formula & space group & functional & result \\
\hline
antifluorite Na$_{2}$Se & - & DFT-PBE & mean electron effective mass 0.23 electron masses \\
HfZrCN & P4/mmm & DFT-PBEsol & density of states within about 0.2 eV of the Fermi level 0.235 states/eV per atom; mean Fermi velocity 8.495 10⁵ m/s; shear modulus (Hill average) 192.3 GPa; Young's modulus (Hill average) 463.1 GPa; elastic constant C11 508.2 GPa; elastic constant C12 164.5 GPa \\